First-principles data

| crystal | space group | case | expt. | method | remark | result |
|---|---|---|---|---|---|---|
| rhombohedral ordered Cd0.5Zn0.5S | R3m | - | - | GGA-PBE | - | calculated lowest direct band-gap energy E_dir 1.248 eV |
| rhombohedral YAlN2(11-20) | R-3m | film thickness 4.8 Å | - | PET-MAD-S 1.6+D3(BJ) (machine-learned potential) | - | surface energy γ 2.6 J/m² |
| PbFCl-type samarium oxide chloride | - | - | - | GGA-PBEsol | - | total magnetic moment per atom 1.7 μB/atom |
| hexagonal close-packed osmium | - | - | - | r2SCAN meta-GGA | - | density of states within about 0.2 eV of the Fermi energy 0.561 states/eV per atom; mean Fermi speed 8.326 10⁵ m/s |
| hexagonal Mg17La2 | P63/mmc | Cd replacing Mg (12-fold site), substitution level 1/34 | - | GGA-PBE | - | density of states within about 0.4 eV of the Fermi energy 0.461 states/eV per atom |
| orthorhombic ZrTiN(100) | Pmn21 | film thickness 7.8 Å | - | GGA-PBE | - | density of states within about 0.2 eV of the Fermi energy 0.809 states/eV per atom |
| zinc-blende GaP | F-43m | (110) surface, 7.8 Å film | surface energy = 1.9 J/m² (zinc-blende, (110) face) | r2SCAN meta-GGA | doubtful: it includes the strain energy of another functional's geometry | surface energy γ 0.9 J/m² |
| hexagonal WN2 (tungsten dinitride) | P-6m2 | (11-20)-oriented surface, film thickness 5.8 Å | - | GGA-PBE | - | E_vac − E_F 3.4 eV |
| Si5C | Imm2 | (100) surface, 3.5 Å film | - | GGA-PBE | - | calculated band gap 0.9 eV |
| rhombohedral MgPb3Se4 | R-3m | neutral missing Mg atom, 32-atom supercell, elemental reference states | - | GGA-PBE | - | defect formation enthalpy ΔH_f 3.2 eV |
| monoclinic In2GaAs3(010) | Cc | film thickness 19.0 Å | - | r2SCAN meta-GGA | doubtful: it includes the strain energy of another functional's geometry | surface energy γ 0.6 J/m² |
| trigonal ordered WS1.75Se0.25 | P3m1 | neutral missing W atom (site 4 of 4), 48-atom supercell, elemental reference states | - | PBE+D3(BJ) | - | defect formation enthalpy ΔH_f 6.4 eV |